Calculated properties

LaAu4Cd3 [P4/mmm, tetragonal] was studied in r²SCAN, where its average DOS within approximately ±0.2 eV of the Fermi level equals 0.389 states/eV per atom.